DFT results

Calculations on Gd2Mo3O12 in P-421m with r2SCAN, with HSE06's ε∞ yield a highest vibration at Γ, with the longitudinal shift of 1003 cm⁻¹.

Calculations on monoclinic TaSbO5 in #9 with r2SCAN+rVV10 yield a net moment of 0.0 μB/atom.

With r2SCAN, we obtain for orthorhombic K2ZnSi2O6 in #20 a computed band gap of 4.7 eV.

With PBEsol, we obtain for MoNi8 in I4/mmm (wavelength: 633, thickness: 10) a least plasma energy over polarisations of 3.86 eV, a ratio of the second-greatest to the greatest of the three principal plasma energies of 1, a reflectance at 633 nm of 72 %, a plasmonic quality −ε1/ε2 at 633 nm of 0.53, a lightness L* of 88 and a redness a* of 0.00.

Calculations on double perovskite Ba2MnMoO6 in #225 with HSE06 yield a free path beyond which half of the heat is carried at 300 K by the Boltzmann equation in HSE06 of 7.4 nm and a share of the heat-carrying phonons' scattering that is by four-phonon collisions at 300 K by the Boltzmann equation in HSE06 of 15.0 %.

With r2SCAN, we obtain for tetragonal TlGaTe2 (thallium gallium telluride) in #140 a density-of-states mass of the electrons of 0.95 mₑ, a density-of-states mass of the holes of 1.00 mₑ, an electrons' least distance to the next band, among the states near their edge of 0.63 eV, an electron mass in the lightest direction of 0.35 mₑ, an electron mass in the heaviest direction of 0.42 mₑ and a distance from the electrons' edge to the other spin's of 0.00 eV.

Calculations on orthorhombic BaPr2NiO5 in #71 with Boltzmann equation in r2SCAN+U yield a mean width of the phonons, as a share of their frequency, at 300 K by the Boltzmann equation in r2SCAN+U of 9.62 %.

With HSEsol, we obtain for tetragonal HgBeS2 in #122 a computed least direct gap of 2.53 eV, a computed band gap with spin-orbit coupling of 2.52 eV, a density of 6.10 g/cm³ and an energy above competing phases of 30 meV/atom.

With r2SCAN, we obtain for hexagonal YCo2Ga3 in #191 a shear modulus of 65 GPa and a Young's modulus of 166 GPa.

With r2SCAN, we obtain for rock-salt scandium monocarbide a bulk modulus of 161 GPa.

With r2SCAN, we obtain for ErB2C2 in P4/mbm a highest vibration at Γ, without the longitudinal shift of 1360 cm⁻¹, a lowest optical vibration of 112 cm⁻¹ and a root-mean-square frequency of the vibrations of 700 cm⁻¹.

With r2SCAN, we obtain for orthorhombic SmCuIn2(021) in #63 a surface energy of 0.9 J/m2.

With r2SCAN, we obtain for tetragonal Ba2S3(101) in #109 (remark: may be polar) a surface energy of 0.5 J/m2.

Calculations on rhombohedral ZnMnF6 in #148 with HSE06 yield a computed band gap of 4.8 eV.

Calculations on ZrTaO4 in P21/c with HSE06 yield a volume of 12 Å³/atom.

With HSE06, we obtain for orthorhombic CaSc2O4 (calcium scandate) in #63 a computed band gap of 4.5 eV.

With HSE06, we obtain for Ag2InGaO4 in P-3m1 a lattice thermal conductivity along a at 300 K by the Boltzmann equation in HSE06 of 10.10 W/(m K), a lattice thermal conductivity along b at 300 K by the Boltzmann equation in HSE06 of 10.10 W/(m K), a lattice thermal conductivity along c at 300 K by the Boltzmann equation in HSE06 of 16.43 W/(m K), a free path beyond which half of the heat is carried at 300 K by the Boltzmann equation in HSE06 of 40.7 nm, a mean lattice thermal conductivity with one isotope of each element at 300 K by the Boltzmann equation in HSE06 of 12.30 W/(m K) and a share of the heat-carrying phonons' scattering that is by four-phonon collisions at 300 K by the Boltzmann equation in HSE06 of 14.0 %.

With Boltzmann equation in r2SCAN, we obtain for orthorhombic Mg2ZnO3 in #71 (temperature: 300) a mean width of the phonons, as a share of their frequency, at 300 K by the Boltzmann equation in r2SCAN of 1.89 % and a share of the lattice thermal conductivity that is tunnelling between modes at 300 K by the Boltzmann equation in r2SCAN of 3.10 %.

With r2SCAN, we obtain for ZrNbC2 in R-3m a density of 7.16 g/cm³, an energy above competing phases of -4 meV/atom, a cohesive energy of 7.68 eV/atom and a states at Fermi level of 0.31 per eV per atom.

Calculations on orthorhombic GaAlAsP in #24 with HSE06 yield a volume of 22 Å³/atom.

Calculations on rhombohedral Pr2Co14Al3 in #166 with phonons alone in PBEsol, with the spins held in order, at 300 K yield a phonon-limited mean free path of electrons at 300 K of 6.1 nm and a phonon-limited resistivity at 300 K of 47.38 μΩ cm.

With r2SCAN, we obtain for the (40-41) surface of Li6Mg in R-3 (remark: perhaps lowered by a distortion) a surface energy of 0.6 J/m2.

With r2SCAN, we obtain for Y3As2Se in Immm a spin polarisation of the current, negative for the minority spin of 0.00 %, a lowest plasma frequency of any direction of 3.97 eV, a highest plasma frequency of any direction of 4.39 eV, a resistivity times mean free path of 22.8 10⁻¹⁶ Ω m², a resistivity times mean free path, along the best axis of 21.4 10⁻¹⁶ Ω m² and a resistivity times mean free path, along the worst axis of 25.2 10⁻¹⁶ Ω m².

Calculations on CdI2-type magnesium bromide in #164 with perturbation theory (r2SCAN) yield an electronic permittivity, as AMSET was given it of 3.2.